DFT results

Crystal & Space group & System & Theory & Remark & Result & experiment \\
\hline
orthorhombic GeSi$_{3}$O$_{8}$ & No. 65 & $\mathrm{Sb_{Si}}$ center (site 2 of 2), Sb doping level: 16.7% & PBEsol & - & a-axis length 6.132 Å; b-axis length 6.245 Å; c-axis length 5.628 Å; average distance from the dopant site to its 6 nearest neighbors 2.040 Å; relative variation of the volume per atom 8.970 % & - \\
tetragonal CuI & No. 129 & - & PBE+D3(BJ) & - & electron effective mass m* 0.20 m₀ & CuI (F-43m): electron mass 0.3 m_e (from emission band temperature shift, exciton-electron collision emission) \\
CsGaS2-mC16 & C2/c & - & r2SCAN & doubtful: it includes the strain energy of another functional's geometry & ΔH$_{f}$ -1.27 eV atom⁻¹ & - \\
monoclinic ZnCdSe$_{2}$ (010) & No. 8 & 10.3 Å thick layer & HSE06 & - & IP 6.31 eV & - \\